Simulation summary

Calculations on a surface Y atom (bonded to 5 O and F, and to O of the adsorbate; 1.2 Å below the adsorbate-free surface's top heavy atom) beside reacted MoO2Cl2 (split into ClMoO2 (on O and Y) and Cl (on Y)) on fluorinated bixbyite Y2O3(111), with 3.1 bridging F per nm² (coverage 0.52 per nm²) with HSE06 ΔSCF on r2SCAN+rVV10 geometries (remark: its lab check passed, but had no case like this; other products may be lower; less sure for a transition metal in a compound) yield an yttrium 3d5/2 core-electron binding energy shift (ΔCEBE) from the same level in the substrate of 0.75 eV.